Simulation summary

La3YO6 (P3m1), -3% uniaxial strain along [1-100] | LAK (remark: doubtful) | hole eff. mass (directional harmonic avg.): 1.978 m0